DFT results

When Cr5NiSe8 [P2/m] is calculated with DFT (PBEsol) (remark: doubtful), the E_f is -0.44 eV atom⁻¹.
We ran HSE12s on tetragonal bismuth oxytelluride (Bi₂O₂Te) [I4/mmm] and found that its calculated energy gap is 0.27 eV.
When monoclinic ordered W₁.₅Mo₀.₅TaAl [Pm] is calculated with DFT (PBEsol), the volume per atom is 15.7 A^3/atom.
We ran TASK on rhombohedral Ni₉LaMg₂ [R3̄m] (remark: doubtful) and found that its spin polarisation in the vicinity of the Fermi level is -46.13 % and its largest on-site spin moment is 0.393 Bohr magnetons.